DFT results

Q: What does SevenNet-l3i5 (machine-learned potential) give for HfSnS4 (C2/m, No. 12) (remark: doubtful: it includes the strain energy of another functional's geometry)?
A: The ΔE_f is -0.96 eV per atom.

Q: What does r2SCAN+D3(BJ) give for Ga6P2AsSb3 (P3m1, No. 156) (remark: doubtful: it includes the strain energy of another functional's geometry)?
A: The ΔE_f is -0.28 eV per atom.

Task: estimate the DFT-LDA result for Ta8Ni3C (P422) (remark: doubtful: it includes the strain energy of another functional's geometry).
Answer: ΔE_f -0.18 eV per atom

Task: estimate the r2SCAN+D3(BJ)-ATM+SOC result for ZrWSi (P-62m).
Answer: ΔE_f -0.58 eV per atom

Task: estimate the GGA-PBEsol result for Fr5CuO2S (P4/mmm, No. 123).
Answer: ΔE_f -0.93 eV per atom

Task: estimate the DFT-LDA result for BiSb3Se6 (Pm, No. 6) (remark: doubtful: it includes the strain energy of another functional's geometry).
Answer: ΔE_f -0.26 eV per atom

Q: What does r²SCAN give for ordered YHf0.75Zr0.25Sb (C2/m, No. 12)?
A: The ΔE_f is -0.87 eV per atom.

As measured, AlAsO4 (P3121) has a formation enthalpy of -1431.1 kJ/mol (298.15 K).
Task: estimate the HSE result for aluminum arsenate (AlAsO4) (I4_1/amd, No. 141) (remark: doubtful: it includes the strain energy of another functional's geometry).
Answer: ΔE_f -1.82 eV per atom

Task: estimate the DFT-LDA result for Ti3MoIr2 (Cmmm, No. 65) (remark: doubtful: it includes the strain energy of another functional's geometry).
Answer: ΔE_f -0.72 eV per atom

Task: estimate the GGA-PBEsol result for ordered MnAs2.5P1.5 (P1, No. 1).
Answer: ΔE_f -0.21 eV per atom

Q: What does r2SCAN-L give for Ta2Mo5 (I4/mmm, No. 139)?
A: The ΔE_f is -0.09 eV per atom.

Task: estimate the HSE result for Ni2Ga2Sn (P-3m1).
Answer: ΔE_f -0.33 eV per atom

Task: estimate the r2SCAN+SOC result for ordered AlP0.25As0.25Sb0.5 (Cm, No. 8).
Answer: ΔE_f -0.41 eV per atom

Task: estimate the r2SCAN+D3(BJ) result for SiSeS (P2/m, No. 10).
Answer: ΔE_f -0.55 eV per atom

Task: estimate the SevenNet-0 (machine-learned potential) result for zirconium germanate (ZrGeO4) (C2/m, No. 12).
Answer: ΔE_f -2.46 eV per atom

Q: What does RPA@r2SCAN give for Ca2AgSi (Fm-3m, No. 225)?
A: The ΔE_f is -0.31 eV per atom.

Task: estimate the GGA-PBEsol result for ordered Ga0.5Al0.5N (C2/m, No. 12).
Answer: ΔE_f -0.89 eV per atom

Task: estimate the GGA-PBEsol result for V2CN (Amm2, No. 38).
Answer: ΔE_f -0.60 eV per atom

Q: What does PET-OMAD-S (machine-learned potential) give for ordered In0.2Ga0.8P0.6As0.4 (Imm2, No. 44)?
A: The ΔE_f is -0.32 eV per atom.

Q: What does GGA-PBEsol give for Sc2TiAlN (P4/mmm, No. 123)?
A: The ΔE_f is -1.09 eV per atom.

Q: What does r²SCAN give for Co3Ag2Ni (C2/m) (remark: doubtful: it includes the strain energy of another functional's geometry)?
A: The ΔE_f is 0.33 eV per atom.

Task: estimate the PET-MAD-S 1.6 (machine-learned potential) result for Li2RaGeSe4 (I-42m, No. 121).
Answer: ΔE_f -1.27 eV per atom

Q: What does HSE give for Ti2WRh (P4/mmm, No. 123)?
A: The ΔE_f is -0.54 eV per atom.

Q: What does GGA-PBEsol give for ordered Hg0.2Zn0.8S0.8Se0.2 (R3m, No. 160)?
A: The ΔE_f is -0.65 eV per atom.